DFT results

Formula; Symmetry; System; Functional; Remark; Result; expt.
Fe2GaVO6; R3, no. 146; -; r2SCAN+U; -; formation energy -2.00 eV/atom; -
Na2Mn3Cl8; R-3m, no. 166; -; r2SCAN meta-GGA; -; "largest atomic moment 4.46 μB; magnetisation 0.19 T; lead of parallel spins over the best other order -1 meV per magnetic atom"; -
MnTiF8; Imm2, no. 44; element: Li; r2SCAN+U; -; "mean voltage of filling it with Li 5.30 V; capacity on filling it with Li 102 mAh/g"; -
Cs3NbS4; Pnma, no. 62; -; r2SCAN+rVV10; -; formation energy -1.52 eV/atom; -
SrHf4O9; I-4, no. 82; -; HSE06 hybrid DFT; -; computed least direct gap 5.81 eV; -
NaTl; Cmcm, no. 63; -; r2SCAN meta-GGA; -; computed band gap 0.00 eV; -
CsInF3; Fm-3m, no. 225; -; r2SCAN meta-GGA; -; formation energy -2.73 eV/atom; -
K3NiSbO5; C2/m, no. 12; -; r2SCAN meta-GGA; the magnetic order is undecided; "largest atomic moment 1.65 μB; magnetisation 0.17 T; lead of parallel spins over the best other order 0.0 meV per magnetic atom"; -
SrHgO2; Pnnm, no. 58; -; r2SCAN meta-GGA; -; magnetic moment 0.00 μB/atom; -
Cs3Mn4P3Cl2; P4/mmm, no. 123; -; r2SCAN meta-GGA; -; volume 26.1 Å³/atom; -
Na2CoI4; I-42m, no. 121; -; r2SCAN meta-GGA; -; computed least direct gap 1.97 eV; -
TiVCl4; P2/m, no. 10; -; r2SCAN+U+rVV10; -; "largest atomic moment 2.49 μB; magnetisation 0.00 T; lead of parallel spins over the best other order -3 meV per magnetic atom"; -
Si2B2O7; Cm, no. 8; -; HSE06 hybrid DFT; -; computed band gap 7.43 eV; -
CdZn2BeTe4; I-42m, no. 121; -; r2SCANh; -; volume 28.3 Å³/atom; -
CsTlBa2I6; R3, no. 146; -; DFT (PBE); -; "density 4.00 g/cm³; energy above competing phases 12 meV/atom; cohesive energy 2.97 eV/atom"; -
Cs2BaEuI6; P3; -; DFT (PBE); -; "density 3.57 g/cm³; energy above competing phases 28 meV/atom; cohesive energy 2.96 eV/atom"; -
TlLaSe4; P4/nbm, no. 125; -; r2SCAN+rVV10; -; "density 6.44 g/cm³; energy above competing phases 28 meV/atom; cohesive energy 4.02 eV/atom"; -
K3CoF6; P-1, no. 2; -; r2SCAN+U; -; computed least direct gap 2.29 eV; -
Fe3Pd; P4/mmm; -; r2SCAN meta-GGA; -; formation energy 0.00 eV/atom; -
ordered Mg0.25Cd0.75Se; I-42m, no. 121; -; r2SCAN+rVV10; -; formation energy -0.91 eV/atom; -
2H-SnS2; -; -; r2SCAN+rVV10; -; step in the vacuum level across a free layer 0.00 eV; -
Suzuki phase Li6MgF8; -; -; r2SCAN meta-GGA; -; magnetic moment 0.00 μB/atom; -
BaBi2O6; P-31m, no. 162; -; DFT (PBE); -; volume 18.1 Å³/atom; -
LaNb2VO6; Amm2, no. 38; -; G₀W₀@r2SCAN; -; computed excess of the least direct gap over the band gap by G0W0, before the exciton 0.15 eV; -
CsMn2AsPo; P4/mmm; -; a test of r2SCAN+rVV10's magnetic order (no splitting calculated); -; mean altermagnetic splitting in HSE06 0.000 eV; -
LiNi3H4; Pm-3m, no. 221; -; r2SCAN meta-GGA; -; formation energy -0.14 eV/atom; -
KBiTc2O6; R3, no. 146; -; r2SCAN+rVV10; -; volume 12.4 Å³/atom; -
Ni2Te; P-3m1, no. 164; -; r2SCAN+rVV10; -; "energy above competing phases 16 meV/atom; states at Fermi level 0.60 per eV per atom"; -
CdTe; -; temperature: 300; Boltzmann equation in r2SCAN; -; "mean lattice thermal conductivity at 300 K by the Boltzmann equation in r2SCAN 6.09 W/(m K); lattice thermal conductivity in its worst direction at 300 K by the Boltzmann equation in r2SCAN 6.09 W/(m K); ratio of the best direction's lattice thermal conductivity to the worst's at 300 K by the Boltzmann equation in r2SCAN 1.00; mean width of the phonons, as a share of their frequency, at 300 K by the Boltzmann equation in r2SCAN 2.7 %; share of the lattice thermal conductivity that is tunnelling between modes at 300 K by the Boltzmann equation in r2SCAN 2 %"; thermal conductivity 5.85 W/(m K) (sphalerite, 300 K)
La3Co2Sn7; Cmmm, no. 65; -; r2SCAN meta-GGA; -; formation energy -0.55 eV/atom; -
CaBe2AsP; Pnma, no. 62; -; HSE06 hybrid DFT; -; computed least direct gap 1.14 eV; -
K3Na2Se4I; R-3m, no. 166; -; derived from HSE06 under pressure (with r2SCAN+rVV10's cells and pressures); -; size of the slope of the HSE06 band gap with the logarithm of the volume 0.33 eV; -